## V_Al near the interface of coherently strained Al0.25Ga0.75N on GaN(0001), 1.6 Å into Al0.25Ga0.75N from interface 1, Ga-face (0001) GaN against Al0.25Ga0.75N, site bonded to 4 N
DFT-HSE06 results
remark: one site in one model; this method missed its lab check
Franck–Condon (vertical) charge transition level, 0 → -1, above the GaN valence band edge: 1.99 eV
E_relax after vertical transition (0 → -1): 0.55 eV
Franck–Condon (vertical) charge transition level, -1 → 0, above the GaN valence band edge: 0.92 eV
E_relax after vertical transition (-1 → 0): 0.51 eV
mass-weighted atomic displacement on charge capture or emission, ΔQ (0/-1): 2.1 amu^½ Å